DFT results

An O atom (bonded to 1 In, 1 Ga and 1 Zn; 2.71 Å from the defect) at an O vacancy holding two H (charge 0; as two H on metals; the missing O was bonded to 1 In, 1 Ga and 1 Zn; nearest metals Ga at 1.9 Å, Zn at 2.3 Å, In at 2.5 Å, Ga at 2.8 Å and Ga at 3.1 Å) in amorphous InGaZnO4 was studied in r2SCAN (remark: such values missed their lab check; a learned potential made the glass; includes a lasting rearrangement of the glass), where its C_Q(¹⁷O) equals 5.95 MHz and its electric field gradient asymmetry parameter equals 0.62.